crystal & symmetry & case & functional & remark & result \\
\hline
Sn$_4$Sr & Cmcm, no. 63 & (110) facet, 4.6-Å-thick slab & HSE06 & doubtful: it includes the strain energy of another functional's geometry & γ$_{surf}$ 0.5 J/m² \\
Co$_2$Fe$_6$Mn$_6$Ni & Cm, no. 8 & - & PBEsol & - & DOS near E$_F$ (about ±0.4 eV) 1.494 states/eV per atom; energy relative to the composition-weighted average of Mn$_2$Fe$_2$Ni and Mn$_2$Fe$_2$Co in their R3m forms 3.235 meV per atom \\
RhRu$_2$ & P$\bar{3}$m1, no. 164 & (10$\bar{1}$0) facet, 9.3-Å-thick slab & CHGNet 0.3.0 (machine-learned potential) & - & γ$_{surf}$ 1.7 J/m² \\
Ca$_2$MgPd$_4$Sb$_3$ & P$\bar{4}$m2, no. 115 & neutral palladium vacancy (site 1 of 3), 30-atom supercell, referenced to the pure elements & PBEsol & - & formation enthalpy 1.1 eV \\
Cr3Ru & P4/mmm & Cu substituting for Cr (13-fold site), 1 in 24 & PBEsol & - & DOS near E$_F$ (about ±0.4 eV) 1.064 states/eV per atom; spin polarization around the Fermi energy 7.10 %; net spin magnetization integrated over the cell 3.024 μB; maximum spin magnetic moment on a single atom 0.394 μB \\
Cs$_3$FH$_2$ & P$\bar{3}$m1, no. 164 & neutral fluorine vacancy, simulation box of 24 atoms & r²SCAN & - & average outward breathing displacement of the defect's nearest neighbours 0.157 Å; largest displacement of a host atom 0.157 Å \\
Sr6Ru3O14 & P3 & Ir substituting for Ru (site 2 of 3), 1 in 6 & v2-sregTM & not the ground state & DOS near E$_F$ (about ±0.4 eV) 0.310 states/eV per atom; spin polarization around the Fermi energy -38.44 %; net spin magnetization integrated over the cell 10.97 μB; maximum spin magnetic moment on a single atom 1.886 μB \\
Rb5AuO2Te & P4/mmm & - & HSE06 & - & compression modulus 21 GPa \\
CuGaNiSr & R3m, no. 160 & lithium-for-copper substitution, 1 out of 8 & PBEsol & - & DOS near E$_F$ (about ±0.4 eV) 0.558 states/eV per atom \\
BeCd$_2$MgTe$_4$ & Cm, no. 8 & (010) facet, 6.6-Å-thick slab & HSE06 & - & valence band maximum below the vacuum level 5.8 eV \\
Sc8C3N & R-3m & neutral C vacancy, 24-atom cell & HSE06 & - & DOS near E$_F$ (about ±0.4 eV) 0.498 states/eV per atom \\
Ge$_2$MnPdSr & I$\bar{4}$m2, no. 119 & (100) facet, 6.4-Å-thick slab & PBEsol & - & net magnetic moment μ 0.6 Bohr magnetons per atom \\